* hexagonal 2H-MoS2 (P63/mmc) with Mo sites 3.12% occupied by Ta (5.8×10²⁰ dopants/cm³), non-SOC calculation, bulk layered phase, ordered array of charge-neutral dopants, undoped lattice constants from r2SCAN+rVV10: r2SCAN on r2SCAN+rVV10 geometries (remark: the same calculation in HSE06 missed its lab check) rigid-band m*_opt of the dopant-free host at matched hole concentration 0.845 m_e, unscreened free-carrier plasma energy from rigid emptying of the undoped host's valence bands to the same hole concentration 0.970 eV
* F-43m AlP containing 7.6×10²⁰ cm⁻³ of Cd_Al defects (3.12% of Al sites), periodically repeated neutral dopants, lattice constants fixed at the undoped r2SCAN values, no SOC: HSE06 on r2SCAN geometries (remark: this method missed its lab check) rigid-band m*_opt of the dopant-free host at matched hole concentration 0.616 m_e, unscreened free-carrier plasma energy from rigid emptying of the undoped host's valence bands to the same hole concentration 1.30 eV
* BP (F-43m) with 3.12% of the P atoms replaced by S (1.3×10²¹ cm⁻³), periodically repeated neutral dopants, lattice constants fixed at the undoped r2SCAN values, no SOC: DFT (r2SCAN) (remark: the same calculation in HSE06 missed its lab check) electron optical mass (pristine host, rigid-band model, same carrier concentration) 0.414 m_e, unscreened intraband plasma energy ħω_p of the dopant-free host with the Fermi level rigidly shifted to the same electron density 2.11 eV
* BN in the cubic F-43m structure with 3.12% of the B atoms replaced by Ge (2.7×10²¹ cm⁻³), periodically repeated neutral dopants, lattice constants fixed at the undoped r2SCAN values, no SOC: HSE06 on r2SCAN geometries (remark: this method missed its lab check) electron optical mass (pristine host, rigid-band model, same carrier concentration) 0.431 m_e, unscreened intraband plasma energy ħω_p of the dopant-free host with the Fermi level rigidly shifted to the same electron density 2.92 eV